At the r2SCAN+SOC level, β-TaNO (P2₁/c, No. 14) (under 15 GPa) (remark: doubtful) shows a harmonic average of the effective mass of holes over crystal directions of 1.266 m_0.

At the GGA-PBEsol level, monoclinic Li₂HgSiSe₃Te (Cc, No. 9) shows a mean atomic volume of 25.4 Å³/atom.

At the HSE level, monoclinic Al₂ZnSnN₄ (Pm, No. 6) shows a CBM effective mass of 0.22 m_0.

According to HSE, BeCd5Te6 (P3m1) has a calculated E_gap of 1.69 eV.